Simulation summary

With HSE06, with r2SCAN's spin-orbit correction, we obtain for monoclinic HgGaAlGeAs₄ [Pc] a computed band gap energy Eg of the photodiode material of 0.82 eV.
With HSE06, with r2SCAN's spin-orbit correction, we obtain for CdSe [Pa-3] (wavelength: 630, thickness: 500, diameter: 5, bias: 0, gap: HSE06, bands: semilocal) a computed band gap energy Eg of the photodiode material of 0.76 eV.
Calculations on orthorhombic HgZn₂Te₃ [Imm2] (wavelength: 670, thickness: 2500, diameter: 30, bias: 5, gap: HSE06, bands: hse06) with HSE06, with r2SCAN's spin-orbit correction yield a computed band gap energy Eg of the photodiode material of 1.04 eV.
With HSE06, with r2SCAN's spin-orbit correction and a shift set by hand, we obtain for rhombohedral CaSnN₂ [R3̄m] (wavelength: 355, thickness: 2000, diameter: 50, bias: 3, gap: HSE06, bands: semilocal, electron mobility: 240, hole mobility: 68, shift: 0.3) (remark: with an input set by hand) a computed band gap energy Eg of the photodiode material of 3.15 eV.
Calculations on monoclinic BaSrBiInO₆ [P2₁] (wavelength: 580, thickness: 500, diameter: 5, bias: 0, gap: HSE06, bands: semilocal, shift: -0.62) with HSE06, with r2SCAN's spin-orbit correction and a shift set by hand (remark: with an input set by hand) yield a computed band gap energy Eg of the photodiode material of 1.24 eV.
Calculations on orthorhombic Bi₂MoO₆ [Aea2] with HSE06, with r2SCAN's spin-orbit correction yield a computed band gap energy Eg of the photodiode material of 3.49 eV.
Calculations on Be2SeS [Pmn21] (wavelength: 248, thickness: 2000, diameter: 50, bias: 3, gap: HSE06, bands: semilocal) with HSE06, with r2SCAN's spin-orbit correction yield a computed band gap energy Eg of the photodiode material of 3.42 eV.
Calculations on tetragonal AgZn₂InS₄ [I4̄] (wavelength: 405, thickness: 500, diameter: 20, bias: 1.2, gap: HSE06, bands: semilocal) with HSE06, with r2SCAN's spin-orbit correction yield a computed band gap energy Eg of the photodiode material of 2.09 eV.
Calculations on trigonal Ba₃CaMg₅Bi₆ [P31m] (wavelength: 980, thickness: 1000, diameter: 20, bias: 1, gap: HSE06, bands: hse06) with HSE06, with r2SCAN's spin-orbit correction yield a computed band gap energy Eg of the photodiode material of 0.59 eV.
Calculations on Sc3GaO6 [R-3] with HSE06, with r2SCAN's spin-orbit correction yield a computed band gap energy Eg of the photodiode material of 6.26 eV.
With HSE06, with r2SCAN's spin-orbit correction, we obtain for orthorhombic Pd₂P₃S [Pbcn] a computed band gap energy Eg of the photodiode material of 1.38 eV.
Calculations on rhombohedral SnGe₂N₄ [R3̄m] (wavelength: 355, thickness: 2000, diameter: 50, bias: 3, gap: HSE06, bands: semilocal, electron mobility: 294) with HSE06, with r2SCAN's spin-orbit correction (remark: with an input set by hand) yield a computed band gap energy Eg of the photodiode material of 3.06 eV.
Calculations on orthorhombic In₃Ga₄Sb₃Te₆ [F222] (wavelength: 850, thickness: 800, diameter: 10, bias: 2.8, gap: HSE06, bands: hse06) with HSE06, with r2SCAN's spin-orbit correction yield a computed band gap energy Eg of the photodiode material of 0.71 eV.
With HSE06, with r2SCAN's spin-orbit correction, we obtain for CaIr2P2 [P3221] a computed band gap energy Eg of the photodiode material of 0.58 eV.
With HSE06, with r2SCAN's spin-orbit correction, we obtain for beta′-molybdenum(VI) oxide (wavelength: 355, thickness: 2000, diameter: 50, bias: 3, gap: HSE06, bands: semilocal) a computed band gap energy Eg of the photodiode material of 2.75 eV.
With HSE06, with r2SCAN's spin-orbit correction, we obtain for monoclinic PbSn₉O₂₀ [P2/m] (wavelength: 355, thickness: 2000, diameter: 50, bias: 3, gap: HSE06, bands: semilocal) a computed band gap energy Eg of the photodiode material of 2.48 eV.